- TmCsSiS4 (space group P212121), (010) slab, half a plane of S termination above S, from the bulk band edges: HSE06 (remark: 4f levels left out) ionization potential 6.62 eV
- Be2SnGeP4 (space group I-4), (110) surface, ending in P over BeGe, from the bulk band edges: HSE06 ionization potential 5.80 eV
- BaSr<sub>2</sub>Y<sub>6</sub>O<sub>12</sub> (space group P-6), (10-10) face, terminated by O over O and Sr, from the bulk band edges: r2SCAN ionization potential 5.51 eV
- KCrV<sub>2</sub>O<sub>7</sub> (space group P2/c), (11-2) face, terminated by half a layer of O over half a layer of O and O, from the bulk band edges: r2SCAN+U ionization potential 6.82 eV